[DFT (r2SCAN)] GaAs (F-43m), ordered alloy formed by replacing 1 out of every 8 Ga atoms with Sn, electrically neutral F-43m cell of Ga7SnAs8, tensile test along [111], fully relaxed apart from the imposed strain: d(Ga–As) of the most stretched bond at tensile strain ε = 12.5% = 2.769 Å, d(Ga–As) of the most stretched bond at tensile strain ε = 15% = 2.870 Å, d(Ga–As) of the most stretched bond at tensile strain ε = 16.4% = 2.949 Å, d(Ga–As) of the most stretched bond at tensile strain ε = 17.5% = 2.995 Å, d(Ga–As) of the most stretched bond at tensile strain ε = 18.1% = 3.039 Å, d(Ga–As) of the most stretched bond at tensile strain ε = 18.8% = 3.103 Å
[DFT (r2SCAN)] beta-Si3N4 (P63/m), interstitial O next to interstitial O, net spin 0 μB at charge 0 and 1 μB at charge -1, in a metastable form at charge -1 (remark: a lower electronic state was found; such barriers missed their lab check, and real ones can be far lower): height of the crossing point above the initial-state minimum in the configuration coordinate diagram, hole capture at q = -1 = 0.07 eV, Marcus barrier height for hole trapping at the defect with charge -1 = 0.02 eV
[LAK on r²SCAN geometries] amorphous Ga-Zn oxide (Ga:Zn = 1:5), H atom (neighbours Zn at 1.61 Å (which has 3 O), Ga at 1.72 Å (4 O); nearest O at 2.46 and 2.59 Å) at interstitial H (charge -1; as H on metal; nearest metals Zn at 1.6 Å, Ga at 1.7 Å, Ga at 3.1 Å, Zn at 3.2 Å and Zn at 3.4 Å) (remark: such values missed their lab check, which had only other elements; a learned potential made the glass; usually not the lowest form at this charge): ²H QCC (C_Q) = 0.082 MHz, electric-field-gradient (EFG) asymmetry η = 0.26
[r²SCAN+rVV10] adsorption structure of NH on bare, non-hydroxylated m-HfO2(-111), coverage 0.76 × 10¹⁴ cm⁻², molecular state (remark: not checked against measurements): adsorption energy E_ads (negative = exothermic) = -2.38 eV
[r²SCAN + transition-state theory with r²SCAN vibrations] surface W vacancy on C11b WSi2(101) with Si termination, most stable termination, unreconstructed (remark: this method missed its lab check on pure metals' adatoms; its lowest form is Si vacancy plus Si on W's site; a lower path may exist; a lower form of the defect may exist; may depend on the cell's size; may not be converged with the cell's size; uses lower magnetic states in which it wasn't relaxed; this ideal face wouldn't be stable in equilibrium): log10 D_defect (cm²/s) at 300 °C, ⊥ [010] = -33.6, log10 of the surface mass-transport diffusivity δD (cm³/s) at 100 °C across [010], stoichiometric crystal = -73.8, log10 of the surface mass-transport diffusivity δD (cm³/s) at 300 °C across [010], stoichiometric crystal = -50.4, log10 of the surface mass-transport diffusivity δD (cm³/s) at 400 °C across [010], stoichiometric crystal = -43.9
[DFT (r2SCAN)] a-In-Zn-O (cation ratio In:Zn = 1:3), Zn atom (bonded to 4 O at 1.95 to 2.18 Å), defect-free quenched configuration #5 (remark: such values missed their lab check; a learned potential made the glass): C_Q (e²qQ/h) of ⁶⁷Zn = -24.6 MHz, electric-field-gradient (EFG) asymmetry η = 0.75
[r²SCAN+rVV10] otherwise clean InP(110), reaction Al(CH3)2* → AlCH3* + CH3* (decomposition of an adsorbed fragment; the group's CH3 moves to a surface In atom that is bonded to its site, and its Al atom bonds to a surface P atom that is two bonds from its site) at two bonded surface atoms (In-CH3 and P-Al(CH3)2), 1.47 nm² cell (remark: not checked against measurements; the initial surface has a lower form; the surface rearranged as it relaxed): reaction energy = 0.19 eV
[r²SCAN+rVV10] Zn-substituted SrHfO3 perovskite (1 Zn replacing Hf, 1 O vacancy, 8-f.u. cell), lowest-energy config. found, stress σ = 0, s.g. P1 (remark: not checked against measurements): fraction of O character at the top of the valence band = 0.74, fraction of Zn character at the top of the valence band = 0.22, O character of the CBM = 0.33, Hf character of the CBM = 0.31, Sr character of the CBM = 0.22, Zn character of the CBM = 0.14
[RPBE] single iridium adatom on a bare ZrN(100) surface (remark: the same calculation in r2SCAN+rVV10 missed its lab check on barriers; the program warned about an electronic state): lowest hopping diffusion barrier = 0.606 eV
[HSE06 ΔSCF on r²SCAN+rVV10 geometries] hydroxylated wurtzite ZnO(10-10) with 3.0 terminal OH, 3.0 bridging OH and 3.0 H2O per nm², Zn atom (in C2H5Zn; bonded to C, and to 2 O of the surface) of the adsorbed product of the step O-H* + ZnEt2 → O-ZnEt* + C2H6, 0.75 nm⁻² coverage (remark: not checked against measurements; the product may have lower forms): Zn 2p3/2 binding-energy shift from the gas-phase ZnEt2 reference (Zn bonded to 2 C) = -1.59 eV
[HISS] regular C-C bond with an added F atom near the SiO2/polar-face 4H-SiC interface (model 4), d = 1.1 Å into 4H-SiC, interface 1: SiO2/Si-face 4H-SiC(0001) (remark: one site in one model; the passivant doesn't stay bonded at the defect; its depth differs with its charge; not checked against measurements): reaction energy ΔE for passivation with F2 molecules as the atom reservoir (ΔE < 0 if exothermic, E_F at midgap in 4H-SiC) = -1.56 eV, passivation energy ΔE_pass with HF as precursor and 1/2 H2 as by-product (negative = exothermic), E_F at midgap of 4H-SiC = 1.48 eV
[LDA + Kubo-Greenwood on PBEsol geometries] Al2Cu (I4/mcm), Ti randomly substituted for Al, mean over directions with stationary atoms, defect-to-lattice-site ratio 11.9:100, or 18% of the aluminum positions: residual electrical resistivity = 102 micro-ohm cm, concentration-normalised residual resistivity of the defects = 8.6 μΩ cm per % of sites
[r²SCAN+rVV10] B1-phase AlN with Ca occupying 16.7% and Sn occupying 16.7% of cation sites, fully relaxed Al32Ca8Sn8N48 supercell, one special quasi-random structure (remark: not checked against measurements): a = 4.314 Å
[DD-PBE0 on HSE06 geometries] hexagonal La2O3 (P-3m1), complex formed by lanthanum-site hafnium and a lanthanum vacancy defect, charge -3, spin 1/2, about C1 symmetry, nucleus: La with 7 O at 2.38 to 2.82 Å, with the most spin (remark: not fully relaxed; probably depends on the cell's size; the isotropic part lacks core polarization): ¹³⁹La isotropic hyperfine coupling constant = 9.49 MHz, anisotropic ¹³⁹La hyperfine coupling constant b (A∥ = a + 2b) = 7.41 MHz
[hybrid DFT (HSE06)] hydrogen interstitial near the heterointerface of an amorphous ZrO2 film on amorphous Al2O3, d = 0.3 Å from interface 2 into a-Al2O3, bonding: 1 O (q = +1), 2 Zr (q = -1), E_F = VBM of a-ZrO2, reference: molecular H2 (remark: one site in one model; not checked against measurements): ΔE_f, charge state +1 = -2.97 eV, ΔE_f, charge state -1 = 4.16 eV
[HSE06-D3(BJ)//r²SCAN+rVV10] OH-terminated α-Al2O3(0001) with a bridging-OH coverage of 15.3 per nm², reaction O-H* + Co(iPr-amd)2 → O-Co(iPr-amd)* + HiPr-amd (first ligand exchange; iPr-amd = N,N'-diisopropylacetamidinato), slab model with a 1.37 nm² lateral cell (remark: r2SCAN+rVV10 missed its lab check on barriers; crowded by its periodic images): activation barrier from the adsorbed state = 0.55 eV, transition state energy with respect to the isolated reactants = -0.88 eV, barrier for the back reaction of the adsorbed products = 0.39 eV
[hybrid DFT (HSE06)] Ge dangling bond (backed by three O) with added O near the interface of GeO2 on Ge(001), at a depth of 3.6 Å in amorphous GeO2 from interface 2 (remark: one site in one model; the passivant also bonds to other atoms): net spin moment of the cell at charge +1 = 0.00 μB, nearest-neighbour distance of the O atom (O–Ge), q = +1 = 1.733 Å, q_IAO(O), charge state +1 = -0.83 e
[PW6B95-D3(BJ)//ωB97X-D3(BJ)] entrance-channel complex of the gas-phase Ti(OH)F3 + H2O → Ti(OH)2F2 + HF protolysis, singlet spin state (remark: not checked against measurements): relative enthalpy ΔH at 298 K (isolated reactants taken as zero) = -40.3 kJ mol⁻¹
[DFT (LDA)] wurtzite GaN alloyed with Lu at 33.3% of the cation sites, single-domain (0001) epitaxial film, +2% biaxial strain, alloy modeled by one Ga32Lu16N48 SQS (remark: not checked against measurements): piezoelectric tensor component e33 = 2.41 C m⁻², piezoelectric tensor component e31 = -0.55 C m⁻², piezoelectric tensor component e15 = -0.19 C m⁻², effective thin-film piezoelectric coefficient e31,f = -2.00 C m⁻²
[r²SCAN on HSE06 geometries] monoclinic ZrO2, complex formed by oxygen-site nitrogen and oxygen-site nitrogen, q = +1, S = 1/2, 3-fold and 3-fold coordinated O sites with mean Zr–O distances of 2.09 and 2.09 Å, approximate C1 symmetry: total spin population on the N atoms = 0.82 electrons, total spin population on the O atoms = 0.09 electrons, total spin population on the Zr atoms = 0.10 electrons
[RPBE ΔSCF on r²SCAN+rVV10 geometries] clean C54-TiSi2(001), surface Ti atom (bonded to 8 Si, and to Cl of the adsorbate; 0.1 Å above the adsorbate-free surface's top heavy atom) beside reacted SiH3Cl (split into SiH3 (on Si and Ti) and Cl (on Ti)), 0.64 nm⁻² coverage (remark: its lab check passed, but had no case like this; the thin slab distorts; the surface is metastable, as it has a lower form; its calibration, in a metal, may not carry over; other products may be lower): binding energy of the Ti 2p3/2 photoemission line (zero at the Fermi level, calibrated using one measured line) = 454.17 eV
[r²SCAN with a full core hole] amorphous In-Ga oxide (In:Ga = 1:5), O atom (neighbours Ga at 1.87 Å (which has 5 O), Ga at 1.96 Å (5 O), Ga at 1.99 Å (5 O)), defect-free, quenched sample 4, 1 eV broadening, energy scale calibrated to ZnO's measured peak (remark: such values missed their lab check; a learned potential made the glass): onset energy of the oxygen K-edge NEXAFS spectrum at the 0.25 Mb level = 532.17 eV, absorption-weighted mean photon energy ⟨E⟩ at the O K edge from 528 to 548 eV = 538.97 eV, O K-edge XAS peak position (1st of 3 peaks) = 534.2 eV, energy of the 2nd of 3 peaks in the O K-edge XANES = 540.0 eV, photon energy at the 3rd of 3 O K-edge absorption maxima = 547.1 eV
[PBEsol ΔSCF on HSE06 geometries] SiO2 on Si3N4, Si atom (bonded to 4 N at 1.65 to 1.80 Å; 2.8 Å from the defect's centre; 3.4 Å into the amorphous Si3N4 from the interface) at interstitial O (charge -2; 3.2 Å into the amorphous Si3N4 from the interface) in a stack (remark: atoms' shifts narrowly missed their lab check; one small model of the interface; not converged with the cell's size; the frozen core made Si's shifts 12% too large in test molecules): Si 2p chemical shift from the average binding energy in the bulk-like region of the amorphous Si3N4 in the absence of the defect = -1.31 eV, initial-state part of ΔE_B(Si 2p) w.r.t. the mean E_B of interior sites in amorphous Si3N4 with the defect absent = -1.31 eV, final-state term in ΔE_B(Si 2p), taking the interior mean of the defect-free amorphous Si3N4 as zero = 0.00 eV
[ωB97M(2) with measured sublimation enthalpies] overall reaction NiCl2(g) + (2/3) NH3(g) = Ni(s) + (1/3) N2(g) + 2 HCl(g) (remark: the same calculation in ωB97M-V missed its lab check): enthalpy change of the reaction at 298 K = -0.70 eV
[DFT (r2SCAN)] wurtzite AlN (P63mc), Ge on Al's site next to Si on Al's site, charge -2, Cs symmetry, atom: the defect's Si, with 4 N as neighbours: Einstein wavenumber ν̃_E in the stiffest direction with the remaining atoms held fixed = 658 1/cm, middle principal Einstein frequency of the atom with the rest of the lattice held fixed = 535 1/cm, Einstein wavenumber along the softest principal axis (all other atoms fixed) = 495 1/cm
[PBEsol on HSE06 geometries] zinc-blende SiGe (F-43m), Mn on Si's site, an ordered alloy, charge -2, spin 5/2, about Td symmetry, nucleus: Si with 4 Ge at 2.39 to 2.40 Å, 7.88 Å from the atom with the most spin, mean of 12 alike (remark: the isotropic part lacks core polarization): Fermi-contact hyperfine coupling a for silicon-29 = -1.36 MHz, axial spin-dipolar term b of the ²⁹Si A-tensor (A∥ = a_iso + 2b) = -0.25 MHz
[DFT (r2SCAN)] a-In-Zn-O (cation ratio In:Zn = 5:1), O atom (bonded to 3 In at 2.10 to 2.23 Å), defect-free quenched configuration #5 (remark: such values missed their lab check; a learned potential made the glass): nuclear quadrupole coupling constant C_Q of ¹⁷O = 5.10 MHz, electric-field-gradient (EFG) asymmetry η = 0.64
[r²SCAN+rVV10//rev-vdW-DF2] the reaction HCN* → CH* + N* on Sc/Si-terminated ScSi(010) (axes c < a < b) (remark: the same calculation in rev-vdW-DF2 missed its lab check): activation energy from the adsorbed reactant = 0.88 eV, energy of the activated complex relative to the reactant in the gas phase = -1.01 eV
[B2GP-PLYP-D3(BJ)//ωB97X-D3(BJ)] gas-phase dissociative ionization e⁻ + Zr(OMe)3(OSiMe3) → Zr(OMe)3⁺ + OSiMe3 + 2 e⁻ (remark: not checked against measurements): 0 K thermochemical limit for the reaction = 11.64 eV
[LAK on r²SCAN geometries] amorphous InGaZnO_x (In/Ga/Zn molar ratio 3/2/1), Zn atom (with a share of the trapped electrons; neighbours O at 1.96, 2.01 and 2.15 Å; nearest metal Ga at 2.70 Å; 2.2 Å from the defect) at interstitial H (charge -1; as a hydroxyl; nearest metals Zn at 2.2 Å, Zn at 2.4 Å, Zn at 2.5 Å, In at 3.0 Å and In at 3.1 Å) (remark: such values missed their lab check; a learned potential made the glass; the structure isn't a minimum in HSE06; it may ionize in a larger cell; metals trap two of the electrons, and in HSE06 such forms are almost never as stable as charge +1): C_Q (e²qQ/h) of ⁶⁷Zn = 23.7 MHz, electric-field-gradient (EFG) asymmetry η = 0.34
[DFT (r2SCAN)] layered hexagonal (held flat) Zn0.67Mg0.33O with Ca on 4.17% of the cation sites, stress-free, one quasi-random Zn30Mg16Ca2O48 cell (remark: not checked against measurements): energy referenced to the wurtzite polymorph = 48.3 meV per formula unit
[CCSD(T)//ωB97X-D3(BJ)] unimolecular decomposition of ReOF4(g) to ReOF3(g) and F(g) (remark: not checked against measurements; some of this molecule's thresholds have a large triples correction): bond strength (BDE, 0 K) = 4.68 eV